First-principles data

* Y2Pt2Bi (P4/mbm), Hf substituting for Y, 1 in 12: r2SCAN+SOC (remark: doubtful) near-Fermi-level density of states (DOS, window half-width ≈ 0.4 eV) 0.405 states/eV per atom
* SrCaSi$_{4}$(100) slab (I$\bar{4}$m2), 6.5-Å-thick slab: r2SCAN+SOC (remark: doubtful: it includes the strain energy of another functional's geometry) surface energy 0.88 J m⁻²
* Na4LiI5 (Immm), (100) surface, 6.7 Å film: DFT-PBEsol calculated lowest direct bandgap 3.036 eV
* Ba$_{4}$RhO$_{6}$ (I4/mmm), La$_\text{Ba}$ (6-fold site), 1 of 12 replaced: DFT-HSE06 near-Fermi-level density of states (DOS, window half-width ≈ 0.4 eV) 0.229 states/eV per atom
* V$_{2}$WSi$_{2}$(100) slab (P4/mbm), 9.7-Å-thick slab: DFT-PBEsol vacuum work function 4.73 eV
* LaF$_{2}$I (R$\bar{3}$m), neutral V$_\text{F}$ (6-fold site), 32-atom simulation cell: DFT (LDA) calculated largest gap near E$_{F}$ 2.168 eV, calculated E$_{LUMO}$ − E$_{HOMO}$ 0.422 eV
* Mo$_{2}$CrMn$_{3}$ (R$\bar{3}$m), W$_\text{Mo}$, 1 of 8 replaced: DFT-PBEsol (remark: doubtful: the cells may be in different spin or electronic states, so their differences needn't come from the stated change) substitution energy -0.08 eV
* Ti$_{6}$VMoC$_{4}$ (R3m), neutral O$_\text{i}$, 24-atom simulation cell: DFT-r2SCAN near-Fermi-level density of states (DOS, window half-width ≈ 0.4 eV) 0.643 states/eV per atom
* fluorite-type AuAl$_{2}$, Ni$_\text{Au}$, 1 of 8 replaced: DFT-r2SCAN near-Fermi-level density of states (DOS, window half-width ≈ 0.4 eV) 0.301 states/eV per atom
* Sc3Zr3FeBi2 (P-62m): DFT-r2SCAN E$_{form}$ -0.38 eV atom⁻¹
* In4GaP5 (I-4m2), (100) surface, 6.1 Å film: DFT-HSE06 mean nearest-neighbour (NN) spacing 2.484 angstrom, separation of the film's two opposite outermost atomic planes 4.596 angstrom, shortest interatomic contact 2.367 angstrom
* Ti$_{6}$PtIn (Pm$\bar{3}$), neutral O$_\text{i}$, 32-atom simulation cell: BEEF-vdW near-Fermi-level density of states (DOS, window half-width ≈ 0.4 eV) 1.168 states/eV per atom
* SrCaZn$_{2}$Si$_{2}$ (P$\bar{3}$m1), neutral Ca$_\text{Zn}$, 24-atom simulation cell: DFT-r2SCAN (remark: doubtful: the average over energy may be far from the value at the Fermi level itself, and can even change the other way) near-Fermi-level density of states (DOS, window half-width ≈ 0.4 eV) 0.272 states/eV per atom
* AcOBr(100) slab (P4/nmm), 8.5-Å-thick slab: DFT-PBEsol calculated lowest direct bandgap 3.897 eV
* Pt$_{3}$GeBi$_{5}$ (P31m): PET-OMAD-S (machine-learned potential) c$_{44}$ 13.56 GPa, Poisson's ratio from the Hill-averaged bulk and shear moduli 0.350, polycrystalline longitudinal sound velocity 2.670 km s⁻¹, aggregate shear-wave velocity V$_{S}$ 1.284 km s⁻¹, Debye temperature from elastic wave velocities 148.2 K
* ZnSiO$_{3}$ (Ibam): GW (G0W0 from r2SCAN) calculated largest gap near E$_{F}$ 6.313 eV, calculated E$_{LUMO}$ − E$_{HOMO}$ 6.313 eV
* Zr$_{2}$WVC$_{4}$ (R3m): PET-OMAD-S (machine-learned potential) compression modulus 270 GPa
* Cd$_{3}$AlGa$_{2}$As$_{3}$Se$_{3}$ (Cm): DFT-PBEsol hole effective mass m$_{h}$* harmonically averaged over directions 0.101 m₀, isotropic shear modulus μ (Hill approximation) 26.66 GPa, Young's modulus (Voigt–Reuss–Hill average) 69.68 GPa, Γ-point frequency of the computational cell's topmost phonon branch 332.8 1/cm, mixing enthalpy with respect to R3m CdAlAsSe and R3m CdGaAsSe 1.023 meV/atom, Poisson's ratio from the Hill-averaged bulk and shear moduli 0.307
* Sr3CaFe4O12 (Amm2), neutral Sr vacancy (site 3 of 3), 40-atom cell, from the pure elements: DFT-r2SCAN defect formation energy 8.88 eV
* Ta$_{5}$NbC$_{6}$ (P$\bar{3}$m1), neutral V$_\text{Nb}$, 48-atom simulation cell: DFT-r2SCAN average displacement of first-nearest-neighbor atoms away from the defect site 0.039 angstrom, largest displacement of a host atom 0.089 angstrom
* Hg3Zn2Se5 (Cm), neutral Hg vacancy (site 2 of 3), 30-atom cell, from the pure elements: DFT-PBEsol (remark: doubtful) defect formation energy 1.93 eV
* corundum-type Ti$_{2}$O$_{3}$, F$_\text{O}$, 16.7% F doping: GFN1-xTB (tight binding) near-Fermi-level density of states (DOS, window half-width ≈ 0.4 eV) 1.890 states/eV per atom
* FeCo$_{3}$Ni$_{2}$(11$\bar{2}$0) slab (P3m1), 4.9-Å-thick slab: DFT-PBEsol surface energy 2.79 J m⁻²
* Pd$_{2}$CoNiGe$_{2}$ (P$\bar{4}$m2): MS-PBEl near-Fermi-level density of states (DOS, window half-width ≈ 0.4 eV) 0.452 states/eV per atom